First-principles data

Within GLLB-SC, a two-dimensional (2D) nanosheet of InTe (indium(II) telluride) (in-plane strain: +1%, biaxial) is found to have a directionally averaged hole effective mass (harmonic mean) of 2.285 mₑ.

In2GeHfO7 (Cm) was studied in WC (remark: doubtful), where its directionally averaged hole effective mass (harmonic mean) equals 2.246 mₑ.

AlGa3P3Sb (Pmm2) was studied in DFT-PBEsol, where its directionally averaged hole effective mass (harmonic mean) equals 0.187 mₑ.

Within DFT (r2SCAN), ZrGeSi2O8 (C2) (remark: doubtful) is found to have a directionally averaged hole effective mass (harmonic mean) of 3.275 mₑ.

CdI2 (P42/nmc) was studied in PBEsol+D3(BJ), where its directionally averaged hole effective mass (harmonic mean) equals 0.524 mₑ.

CsGeI3 (caesium germanium iodide) (P4/mbm) (at the lattice parameters of CsSnI3) was studied in DFT-PBEsol, where its directionally averaged hole effective mass (harmonic mean) equals 0.126 mₑ.

Within DFT-PBEsol, rock-salt barium monoxide (under 2 GPa pressure) is found to have a directionally averaged hole effective mass (harmonic mean) of 0.940 mₑ.

Within DFT (r2SCAN), MgSnGe2N4 (Cm) is found to have a directionally averaged hole effective mass (harmonic mean) of 0.861 mₑ.

Within DFT-PBE, the strontium titanium hafnium oxide Sr2TiHfO6 (I4/m) (remark: doubtful) is found to have a directionally averaged hole effective mass (harmonic mean) of 1.938 mₑ.

Within DFT-PBEsol, ordered Ga0.8Al0.2As (I-4) (-2.4% equibiaxial strain in (001), other strain components zero) is found to have a directionally averaged hole effective mass (harmonic mean) of 0.132 mₑ and an average in-plane stress (tensile positive) of -4.333 GPa.

ordered Ga0.75Al0.25N (Pm) was studied in PBE+D3, where its directionally averaged hole effective mass (harmonic mean) equals 0.533 mₑ.

KSnF3 (Pm-3m) was studied in WC, where its directionally averaged hole effective mass (harmonic mean) equals 0.213 mₑ.

the iridium niobium sulfide IrNbS (Pmn2_1) was studied in DFT-PBE, where its directionally averaged hole effective mass (harmonic mean) equals 0.435 mₑ.

Within r²SCAN+D3(BJ), AlGaBN3 (Cm) (under 8 GPa pressure) (remark: doubtful) is found to have a directionally averaged hole effective mass (harmonic mean) of 0.866 mₑ.

MgHfTiO5 (Amm2) was studied in DFT-PBEsol, where its directionally averaged hole effective mass (harmonic mean) equals 2.971 mₑ, its modulus of rigidity (Hill average) equals 67.62 GPa, its isotropic Young's modulus in the Voigt–Reuss–Hill (VRH) scheme equals 177.9 GPa, its Poisson's ratio (Hill) equals 0.316 and its longitudinal acoustic velocity (polycrystalline average) equals 6.696 km s⁻¹.

ordered Sn0.5Si0.5C (P3m1) was studied in DFT-PBE, where its directionally averaged hole effective mass (harmonic mean) equals 0.458 mₑ.

ordered Al0.375Ga0.625N (Pmm2) was studied in DFT (r2SCAN), where its directionally averaged hole effective mass (harmonic mean) equals 0.452 mₑ.

HfZr3O8 (Amm2) was studied in DFT (r2SCAN) (remark: doubtful), where its directionally averaged hole effective mass (harmonic mean) equals 1.554 mₑ.

Within DFT-PBEsol, HfSi3C4 (P3m1) (under 6 GPa pressure) is found to have a directionally averaged hole effective mass (harmonic mean) of 0.348 mₑ.

AsAl2BN4 (Cm) (under 2 GPa pressure) was studied in DFT-PBEsol, where its directionally averaged hole effective mass (harmonic mean) equals 0.981 mₑ.

3R-AgInO2 was studied in DFT-PBEsol (remark: doubtful: the gap is so narrow that the bands may be inverted), where its directionally averaged hole effective mass (harmonic mean) equals 0.922 mₑ.

Cd6S3SeTe2 (P3m1) ((0001) in-plane biaxial strain of +4.5%) was studied in DFT-PBE (remark: doubtful: the gap is so narrow that the bands may be inverted), where its directionally averaged hole effective mass (harmonic mean) equals 0.184 mₑ.

HfPtSe4 (P2/m) was studied in rSCAN (remark: doubtful: the gap is so narrow that the bands may be inverted), where its directionally averaged hole effective mass (harmonic mean) equals 0.322 mₑ.

the cesium gold silver chloride CsAuAgCl3 (Ama2) ((001) in-plane biaxial strain of +1.2%) was studied in DFT-PBE (remark: doubtful), where its directionally averaged hole effective mass (harmonic mean) equals 3.489 mₑ.

Within DFT (r2SCAN), the barium tin lead oxide Ba2SnPbO6 (I4/m) is found to have a directionally averaged hole effective mass (harmonic mean) of 1.417 mₑ.

Within MS2, ordered Ge1.5Si1.5N4 (P-6) ((0001) in-plane biaxial strain of +1.5%) (remark: doubtful) is found to have a directionally averaged hole effective mass (harmonic mean) of 2.643 mₑ.

the barium aluminum tin oxide BaAl2SnO6 (R32) was studied in RPBE, where its directionally averaged hole effective mass (harmonic mean) equals 1.145 mₑ.

the yttrium scandium indium nitride YSc2InN4 (I4/mmm) (-2.4% strain along the [110] axis, no transverse cell relaxation) was studied in DFT-PBE (remark: doubtful), where its directionally averaged hole effective mass (harmonic mean) equals 0.439 mₑ.

Within PBEsol+D3(BJ), ordered GaSe0.75S0.25 (P3m1) (under uniaxial strain of -1% in the [1-100] direction) is found to have a directionally averaged hole effective mass (harmonic mean) of 0.245 mₑ.

the yttrium aluminum oxide Y3AlO6 (Cm) (+2.4% equibiaxial strain in (001), other strain components zero) was studied in DFT-PBE (remark: doubtful), where its directionally averaged hole effective mass (harmonic mean) equals 3.916 mₑ.

Experimentally, unstrained Cu2S (chalcocite, P21/c) has a hole mass of 1.5 m_e (approximate). Cu2S (P43212) (+1% uniaxial strain along [110]) was studied in r²SCAN+D3(BJ)-ATM (remark: doubtful), where its directionally averaged hole effective mass (harmonic mean) equals 0.985 mₑ.

the barium titanium tin oxide Ba2TiSnO6 (Pmm2) (under 3 GPa pressure) was studied in DFT-PBE (remark: doubtful), where its directionally averaged hole effective mass (harmonic mean) equals 1.108 mₑ.